DFT results

h-TiAl₂(010) surface, film 12.1 angstroms in thickness / PW91 / density of states N(E) averaged over approximately EF ± 0.2 eV 0.484 states/eV per atom
Ni₂In₃ (P3̄m1) / PW91 / density of states N(E) averaged over approximately EF ± 0.2 eV 0.357 states/eV per atom
RuPd4AlI2 (I4/mmm), sheet, 2 layers / LDA (VWN) / density of states N(E) averaged over approximately EF ± 0.2 eV 0.866 states/eV per atom
WP, (100) film, about 8 Å thick, with Bi for the outermost P / RPBE / density of states N(E) averaged over approximately EF ± 0.2 eV 0.528 states/eV per atom